We ran r²SCAN+rVV10 on RhSbSe<sub>4</sub> in C2/m and found that its nearest neighbours (Rh–Se) is 2.49 Å and its nearest neighbours (Sb–Se) is 2.64 Å. When FeB<sub>2</sub>O<sub>4</sub> in P-1 (T/K = 600) is calculated with r²SCAN+U, the median speed (heat carriers along the best direction) is 3.5 km/s and the median lifetime (heat carriers along the best direction) is 1.5 ps. We ran r²SCAN on kesterite ZnAg₂GeS₄ in I4̄, no. 82 and found that its specific heat at 300 K is 0.381 J/(g K). When Sr<sub>2</sub>CeO<sub>4</sub> in Pbam is calculated with r²SCAN, the nearest neighbours (Ce–O) is 2.19 Å and the nearest neighbours (Sr–O) is 2.50 Å. We ran r²SCAN on SrAg<sub>2</sub>S<sub>2</sub> in P-3m1 and found that its rms displacement at 298 K (Ag, c) is 0.144 Å, its rms displacement at 298 K (Ag, perpendicular to c) is 0.153 Å, its rms displacement at 298 K (Sr, c) is 0.104 Å, its rms displacement at 298 K (Sr, perpendicular to c) is 0.096 Å, its rms displacement at 298 K (S, c) is 0.100 Å and its rms displacement at 298 K (S, perpendicular to c) is 0.100 Å. When CaLu2O4 in Pnma (at 300 K) is calculated with r²SCAN, the frequency below which heat is carried (50%) is 61 cm-1 and the frequency below which heat is carried (90%) is 187 cm-1. We ran r²SCAN+rVV10 on BiAlSe in P2<sub>1</sub>/m and found that its rms displacement along one axis at 0 K (Bi) is 0.043 Å, its rms displacement along one axis at 0 K (Al) is 0.057 Å and its rms displacement along one axis at 0 K (Se) is 0.047 Å. We ran r²SCAN+SOC on holes in Mg2InTaO6 in R3 and found that its Seebeck coefficient at 300 K (doping 1e+18 per cm³) is 724 μV/K, its Seebeck coefficient at 300 K (doping 1e+19 per cm³) is 526 μV/K, its Seebeck coefficient at 300 K (doping 1e+20 per cm³) is 333 μV/K and its Seebeck coefficient at 300 K (doping 1e+21 per cm³) is 167 μV/K. We ran r²SCAN on SrZnOTe in P6<sub>3</sub>mc and found that its rms displacement at 298 K (Sr, c) is 0.108 Å, its rms displacement at 298 K (Sr, perpendicular to c) is 0.096 Å, its rms displacement at 298 K (Zn, c) is 0.102 Å, its rms displacement at 298 K (Zn, perpendicular to c) is 0.114 Å, its rms displacement at 298 K (O, c) is 0.100 Å and its rms displacement at 298 K (O, perpendicular to c) is 0.106 Å. When Ba3Pb2(BO3)3Cl in C2221 is calculated with r²SCAN, the powder d is 0.81 pm/V, the largest d with pump and harmonic polarised alike is 1.10 pm/V and the Miller ratio is 0.048 pm/V. When K<sub>2</sub>TiHF<sub>7</sub> in P2<sub>1</sub>/m is calculated with r²SCAN (remark: without LO-TO splitting), the highest zone-center phonon is 3263 cm-1. We ran r²SCAN+rVV10 on CoV<sub>2</sub>S<sub>6</sub> in C2/m (T/K = 600) and found that its frequency below which heat is carried in 100 nm grains (50%) is 88 cm-1 and its frequency below which heat is carried in 100 nm grains (90%) is 219 cm-1.